First-principles data

PdCoAuIn (Pmmm, orthorhombic)
functional: PBEsol
density of states within about 0.2 eV of the Fermi level: 1.036 states/eV per atom
mean Fermi velocity: 1.874 10⁵ m/s
spin polarisation near the Fermi level: -78.50 %
shear modulus (Hill average): 54.63 GPa
Young's modulus (Hill average): 147.5 GPa
largest spin moment on one atom: 1.163 μB

ScSn2TaO6 (Fm-3m)
functional: PBEsol
onset of strong absorption (10 per μm): 2.988 eV
reflectance at 589 nm: 27.67 %
refractive index at 589 nm: 3.202
extinction coefficient at 589 nm: 0.227
refractive index at 193 nm: 1.637
extinction coefficient at 193 nm: 2.347

K4Au2PBi (Amm2, orthorhombic), -1% uniaxial strain along [100]
functional: PBEsol
electron effective mass: 0.31 m_e

In2Se3S2 (Cm, monoclinic)
functional: r2SCAN+D3(BJ)
electron effective mass: 0.23 m_e

hexagonal diamond Si (P63/mmc), -2.4% biaxial strain in the (11-20) plane
functional: Stillinger-Weber (force field)
energy relative to the unstrained cell: 13.23 meV/atom
mean in-plane stress, positive in tension: -4.446 GPa

Mn5Fe (Cm, monoclinic), +1.6% biaxial strain in the (100) plane
functional: r2SCAN
energy relative to the unstrained cell: 8.617 meV/atom

LaZrPd2Ge2 (P-3m1, trigonal)
functional: r2SCAN
density of states within about 0.2 eV of the Fermi level: 0.452 states/eV per atom

Fe3Ir2Ni5 (P3m1, trigonal), +3% uniaxial strain along [0001], other dimensions held
functional: PBEsol
calculated band gap: 0.00 eV